With r2SCAN, we obtain for HfRb2Cl2Br4 in C2/m a ΔEf of -2.09 eV per atom.
With PBEsol, we obtain for ZnPtZr4 in Cmmm a ΔEf of -0.45 eV per atom.
With BLYP, we obtain for TlYGeI6 in P312 a ΔEf of -1.13 eV per atom.
With PBEsol, we obtain for CuIrWNb in Pmm2 a ΔEf of -0.11 eV per atom.
Calculations on Al2Co2Ge in P-3m1 with BEEF-vdW yield a ΔEf of -0.37 eV per atom.
Calculations on Cd2Hg2SeTe3 in Amm2 with r2SCAN yield a ΔEf of -0.40 eV per atom.
Calculations on cubic antiperovskite SnBa3O with r2SCAN yield a ΔEf of -1.62 eV per atom.
Calculations on HgZnCu2Pt8 in I4/mmm with MACE-MPA-0 (machine-learned potential) yield a ΔEf of -0.12 eV per atom.
Calculations on LaZn4Si3 in P4/mmm with HSE06 (remark: doubtful: it includes the strain energy of another functional's geometry) yield a ΔEf of -0.25 eV per atom.
With r2SCAN+rVV10, we obtain for CuBa2LiO4 in P4/mmm a ΔEf of -2.08 eV per atom.
Calculations on TiRu2 in Fd-3m with TPSS (remark: doubtful: it includes the strain energy of another functional's geometry) yield a ΔEf of -0.13 eV per atom.
Calculations on Ga2AgLiS4 in I-42m with PBEsol yield a ΔEf of -0.77 eV per atom.
Calculations on SnAgCa2 in Fm-3m with vdW-DF-cx yield a ΔEf of -0.60 eV per atom.
With r2SCAN, we obtain for Ru5Ge2Si3 in P4/mmm a ΔEf of -0.47 eV per atom.
Calculations on Tl4LiBr3I2 in C2/m with HSE06 yield a ΔEf of -1.01 eV per atom.
Calculations on W3Te5S in Cm with r2SCAN (remark: doubtful: it includes the strain energy of another functional's geometry) yield a ΔEf of -0.19 eV per atom.
With HSE06, we obtain for Cd2ZnSTe2 in P3m1 a ΔEf of -0.57 eV per atom.
Calculations on AgPtMg2 in P4/mmm with HSE06 yield a ΔEf of -0.60 eV per atom.
With r2SCAN, we obtain for Ba6Se3TeS2 in C2/m a ΔEf of -2.34 eV per atom.
With LDA, we obtain for MoAl in Pm-3m a ΔEf of 0.11 eV per atom.
With r2SCAN, we obtain for In2PdLa in Cmcm a ΔEf of -0.77 eV per atom.
Calculations on BaP2O6 in P-31m with PBEsol yield a ΔEf of -2.43 eV per atom.
Calculations on CdZnRh10 in I4/mmm with PBEsol yield a ΔEf of -0.02 eV per atom.
Calculations on MgCu2O3 in Pmmn with LDA yield a ΔEf of -1.40 eV per atom.
With r2SCAN+rVV10, we obtain for β-dialuminium titanium pentaoxide a ΔEf of -3.34 eV per atom. Measurements on Al2TiO5 (Cmcm) find a formation enthalpy of -3.3776 eV/atom (rhomb, 298 K).
Calculations on ZrSc3As2 in P-4m2 with PET-MAD-S 1.6 (machine-learned potential) yield a ΔEf of -1.06 eV per atom.
With MACE-MPA-0 (machine-learned potential), we obtain for GaInB2As3Sb in Cm a ΔEf of 0.14 eV per atom.
Calculations on SrAg2GeS4 in I222 with PET-OMat-S (machine-learned potential) yield a ΔEf of -0.75 eV per atom.
With PBEsol, we obtain for TaTi3C2Si2 in Pmm2 a ΔEf of -0.33 eV per atom.
Calculations on CaHgF4 in P4/nmm (2 + 2 superlattice) with r2SCAN yield a ΔEf of -2.93 eV per atom.
Calculations on Pb2CdS3 in Immm with HSE06 yield a ΔEf of -0.58 eV per atom.
Calculations on Al2GaTl2N5 in I-4m2 with r2SCAN (remark: doubtful: two programs disagree under PBEsol) yield a ΔEf of -0.34 eV per atom.